The band of the C-C stretch of CH bonded to two C and Hf (mixed with the bend of CH bonded to two C and Hf; C-C stretch of CH3 bonded to C; the 3rd highest in wavenumber of 3 such; 2 modes per cell) at the reacting site after the step O-H* + Hf(MeCp)2Me(OMe) → O-Hf(MeCp)2Me* + MeOH on SiO<sub>2</sub>(101) (α-cristobalite, 4.9 single silanols/nm²) (slab model with a cell area of 1.6 nm²) was studied in rev-vdW-DF2 (remark: not checked against measurements; the product may have lower forms), where its infrared intensity (per cell, field normal to the surface) equals 0.0 km/mol.